Simulation summary

* FrAmCl3 in I4/mcm: r2SCAN+rVV10 mean Bader charge on francium atoms 0.88 e, mean Bader charge on americium atoms 1.55 e, mean Bader charge on chlorine atoms -0.81 e
* CsCePdCl6 in C2: r2SCAN+U mean Bader charge on cesium atoms 0.91 e, mean Bader charge on cerium atoms 2.09 e, mean Bader charge on palladium atoms 0.68 e, mean Bader charge on chlorine atoms -0.61 e